Computed values

1. CaNi4Ga2 (space group P42/mnm), (310) surface: r²SCAN (remark: on (310), next to Ca, Ga and Ni) energy of N2's fragments side by side in r2SCAN -1.33 eV